tetragonal Co3 Ni1 Si8 in I4/mmm by r²SCAN => density of states within about 0.4 eV of the Fermi level 0.258 states/eV per atom
α-Si3N4, -0.5% biaxial strain in the (11-20) plane by PBEsol => strain normal to the (11-20) plane 0.342 %
monoclinic Ge1 O7 Sn1 Y2 in Cm, -1.5% biaxial strain in the (010) plane by PBE => volume 15.1 Å³ per atom
As1 Ga1 by PBEsol0 => theoretical band gap 1.73 eV; vs measured: band gap = 1.42 eV (300 K, bulk)
LiC in Immm, +3% biaxial strain in the (010) plane by PBE => hole mass (harmonic mean over directions) 1.821 m_e, energy relative to the unstrained cell 5.644 meV/atom, mean in-plane stress, positive in tension 2.457 GPa
trigonal Al3 As2 Sb1 in P3m1 by vdW-DF-cx => lowest optical phonon at the zone centre (negative if imaginary) 53.29 cm⁻¹
LaAgO2 in P63/mmc, at 5 GPa by PW91 => theoretical smallest direct gap 3.135 eV
orthorhombic Al2 In1 N6 Sc3 in Amm2 by PBEsol => formation energy -1.37 eV per atom